NbCrGa in Amm2
functional: r²SCAN
nearest-neighbour spacing d(Cr–Cr): 2.41 angstrom
nearest-neighbour spacing d(Ga–Ga): 2.47 angstrom
Cr–Ga nearest-neighbor distance: 2.51 angstrom
Nb–Ga nearest-neighbor distance: 2.85 angstrom

Pd3PtB in Immm
functional: r²SCAN
Pd–B nearest-neighbor distance: 2.06 angstrom
Pt–B nearest-neighbor distance: 2.10 angstrom

ScAu2In2 in Pmmn
functional: r²SCAN
Au–In nearest-neighbor distance: 2.82 angstrom
Sc–Au nearest-neighbor distance: 2.82 angstrom

monoclinic Tl3PrY2Se6 in C2/m, #12
functional: r2SCAN+rVV10
Y–Se nearest-neighbor distance: 2.87 angstrom
Pr–Se nearest-neighbor distance: 2.97 angstrom
Tl–Se nearest-neighbor distance: 3.25 angstrom

Hf6ZnIn2 in P-62m
functional: r²SCAN
Hf–Zn nearest-neighbor distance: 2.70 angstrom
Hf–In nearest-neighbor distance: 3.01 angstrom

hexagonal RbCdP in P63/mmc, #194
functional: r2SCAN+rVV10
Cd–P nearest-neighbor distance: 2.54 angstrom
Rb–Cd nearest-neighbor distance: 3.66 angstrom

Au4GaSn in Cmc21
functional: r²SCAN
Au–Ga nearest-neighbor distance: 2.61 angstrom
Au–Sn nearest-neighbor distance: 2.76 angstrom

Ti2NbIn2 in C2/m
functional: r²SCAN
Ti–Nb nearest-neighbor distance: 2.74 angstrom
Ti–In nearest-neighbor distance: 2.95 angstrom